Ta8Au (I4/mmm), (301) surface / DFT (r2SCAN) / surface energy 2.60 J/m²
Zr5AlSb3 (P6_3/mcm), (0001) surface / DFT (r2SCAN) / surface energy 1.48 J/m²
Ba3SrSb2O9 (P-1), (1-20) surface / DFT (r2SCAN) / surface energy 1.02 J/m²
Na2CaSnS4 (I-4), (100) surface / DFT (r2SCAN) / surface energy 0.53 J/m²
HgAu2GeSeS3 (Cm), (001) surface / DFT (r2SCAN) / surface energy 0.04 J/m²
MgZnSn2As4 (I-4), (001) surface / r2SCAN+rVV10 / surface energy 0.87 J/m²
ZrTaRu2 (P4/mmm), (110) surface / DFT (r2SCAN) / surface energy 2.06 J/m²
MgZnTeSe (R3m), (10-14) surface / r2SCAN+rVV10 / surface energy 0.68 J/m²